Simulation summary

rhombohedral Ta8WN9 [No. 160] by r2SCAN -> formation energy per atom -1.22 eV/atom
tetragonal ScTiPd2Sn2 [No. 115] by LDA -> formation energy per atom -0.75 eV/atom
monoclinic La4Y2O9 [No. 12] by r2SCAN -> formation energy per atom -3.72 eV/atom
orthorhombic PbSn3O8 [No. 71] by r2SCAN -> formation energy per atom -1.62 eV/atom